Fe5PtPdNi3 (space group No. 38) by r2SCAN → net magnetic moment μ 1.72 μB per atom
Mo2VSe5Te (space group No. 8) by OFR2 → net magnetic moment μ 0.09 μB per atom
La2YMn4Sn4 (space group Immm) by HSE06 (remark: not the ground state) → net magnetic moment μ 1.56 μB per atom
Mn2Co2SiGe (space group P-6m2), (11-20) surface, 6.0 Å film by vdW-DF2 → net magnetic moment μ 0.97 μB per atom
Fe2GeO5 (space group Cmcm) by HSE06 → net magnetic moment μ 1.25 μB per atom
FePt2Zn (space group No. 123), (110) face, 9.8 Å film by WC → net magnetic moment μ 0.86 μB per atom
Co3Ag2Al (space group No. 12), (100) face, 12.2 Å film by PBEsol → net magnetic moment μ 0.77 μB per atom
Cr2B, (010)-oriented film, about 7 Å thick, with Mo for the outermost Cr by PBEsol → net magnetic moment μ 0.06 μB per atom
Co5Pd2 (space group No. 12) by PBEsol → net magnetic moment μ 1.31 μB per atom
RuCo2Cu (space group No. 119), (100) face, 3.5 Å film by PBEsol → net magnetic moment μ 0.89 μB per atom
Fe6In2Sn3Pb (space group No. 44) by r2SCAN+rVV10 (remark: not the ground state) → net magnetic moment μ 1.15 μB per atom
Fe5Ir4 (space group No. 139) by HSE06 (remark: not the ground state) → net magnetic moment μ 1.80 μB per atom
MnB (space group No. 141) by SCAN+rVV10 → net magnetic moment μ 1.05 μB per atom; vs measured: MnB (Pnma): saturation moment per atom 0.96 μB (0 K)
ScFeSi (space group No. 189) by WC → net magnetic moment μ 0.08 μB per atom
VReMoO8 (space group No. 156) by LDA → net magnetic moment μ 0.17 μB per atom
VZn8 (space group No. 139) by AM05 → net magnetic moment μ 0.13 μB per atom
Mn3Rh (space group No. 221), (111) face, 10.3 Å film by PBEsol (remark: doubtful) → net magnetic moment μ 0.37 μB per atom
Fe2CoPt5Ni4 (space group No. 1) by PBEsol → net magnetic moment μ 1.00 μB per atom
Cs2RhF4Cl2 (space group I4/mmm) by WC → net magnetic moment μ 0.11 μB per atom
IrRh2CoAl4 (space group No. 166), (10-10) face, 4.8 Å film by PBEsol (remark: doubtful: this method may have relaxed the cell to another structure than the given one) → net magnetic moment μ 0.06 μB per atom
MnFe3Ni2 (space group C2/m), (001) surface, 15.6 Å film by r2SCAN → net magnetic moment μ 2.20 μB per atom
TiW2Mn (space group F-43m), (110) surface, 6.5 Å film by BLYP → net magnetic moment μ 0.30 μB per atom
Fe2Ni (space group No. 62), (001) face, 11.3 Å film by BEEF-vdW → net magnetic moment μ 2.02 μB per atom
Ir4Co (space group No. 87) by PBEsol → net magnetic moment μ 0.28 μB per atom
MoGaO4 (space group No. 109) by r2SCAN → net magnetic moment μ 0.17 μB per atom
NiAu, (001)-oriented film, about 14 Å thick by optB86b-vdW → net magnetic moment μ 0.24 μB per atom
Co5Pd3 (space group No. 156), (11-20) face, 3.9 Å film by HISS (remark: doubtful: the run may have ended in a false, metastable or unconverged electronic or spin state) → net magnetic moment μ 1.45 μB per atom
Mn3N2 (space group No. 167), (0001) face, 6.8 Å film by MS-B86bl → net magnetic moment μ 1.16 μB per atom
Ir2CoPt (space group No. 160), (11-20) face, 4.0 Å film by HISS → net magnetic moment μ 0.62 μB per atom
CsMnInCl6 (space group No. 149), (11-20) face, 6.5 Å film by PBEsol → net magnetic moment μ 0.56 μB per atom
ZnCuAl4O8 (space group No. 216) by TASK → net magnetic moment μ 0.07 μB per atom
MnTa2S6 (space group No. 12), freestanding sheet, 2 layers by HSE06+D3(BJ) → net magnetic moment μ 0.11 μB per atom